{"compound": "CeZnTl", "space_group": "#194", "method": "r2SCAN", "main component V_zz of the EFG tensor at Zn [×10²¹ V/m²]": 5.73, "EFG asymmetry parameter η at the Zn site": 0.03, "Zn NQCC (absolute value) [MHz]": 16.9, "frequency of the uppermost Zn NQR line [MHz]": 5.07, "main component V_zz of the EFG tensor at Tl [×10²¹ V/m²]": 10.9, "EFG asymmetry parameter η at the Tl site": 0.06}